compound  space group  case  method  remark  result
interstitial O near the interface of SiO2 on the polar faces of 4H-SiC  -  0.6 Å from interface 2 on the amorphous SiO2 side, C face (000-1) of 4H-SiC, q = 0: 2 Si bonds, q = -2: 2 Si bonds  HSE06 hybrid DFT  one site in one model; includes a wider rearrangement of the stack; its rebonding leaves an atom further out short of a bond; the defect moves or rebonds away from this site; not converged with the cell's size; this method missed its lab check; includes rebonding  mass-weighted displacement ΔQ between the charge states (0/-2) 8.3 amu^½ Å
alpha-Al2O3  R-3c  W on Al's site, net spin 2 μB at charge +1 and 3 μB at charge 0  HISS  a lower state was found  mass-weighted displacement ΔQ between the charge states (+1/0) 1.01 amu^½ Å; largest displacement of an atom between the charge states (+1/0) 0.09 Å
monoclinic HfO2  P21/c  Si on Hf's site next to a vacancy of O, on the O site with 3 Hf neighbours at a mean 2.08 Å, net spin 1 μB at charge +1 and 0 μB at charge 0, in a metastable form at charge +1  DD-r2SCAN  one charge is never the lowest (negative U)  mass-weighted displacement ΔQ between the charge states (+1/0) 3.34 amu^½ Å; largest displacement of an atom between the charge states (+1/0) 0.34 Å
zinc-blende GaAs  F-43m  interstitial C, net spin 1 μB at charge +1 and 2 μB at charge 0, in a metastable form at charge +1  HISS  the spin is unsure  mass-weighted displacement ΔQ between the charge states (+1/0) 1.60 amu^½ Å; largest displacement of an atom between the charge states (+1/0) 0.07 Å